First-principles data

We ran DFT-PBEsol on rock salt CsF (space group Fm$\bar{3}$m) and found that its computed direct gap E$_g$,dir is 5.614 eV. We ran DFT (LDA) on stannite Cu2ZnGeS4 (space group I-42m) and found that its computed direct gap E$_g$,dir is 0.449 eV. Experiment gives it a band gap of 2.25 eV (stannite, 300 K, direct). When TiSiO4 (space group I-4m2) (-1.2% uniaxial strain along [110]) is calculated with DFT-HSE06, the computed direct gap E$_g$,dir is 3.909 eV. When Al2BP3 (space group P3m1) (-0.8% biaxial strain in the (0001) plane) is calculated with DFT-HSE06, the computed direct gap E$_g$,dir is 2.151 eV. When B3 ZnO (+3% biaxial strain in the (111) plane) is calculated with HSE06@PBE, the computed direct gap E$_g$,dir is 2.286 eV. When unstrained ZnO (zinc blende, F-43m) is measured, the band gap is 3.27 eV. We ran DFT-PBEsol on LiBaF$_3$ (space group Pm$\bar{3}$m) (+3% uniaxial strain along [001]) and found that its computed direct gap E$_g$,dir is 6.387 eV. When unstrained LiBaF3 (Pm-3m) is measured, the band gap is 9.8 eV. We ran DFT-r2SCAN on SrMoSe$_4$ (space group I4$_1$/a) and found that its computed direct gap E$_g$,dir is 0.615 eV. We ran DFT-HSE06 on Be$_2$C (space group Fm$\bar{3}$m) (-0.8% uniaxial strain along [111]) and found that its computed direct gap E$_g$,dir is 5.091 eV.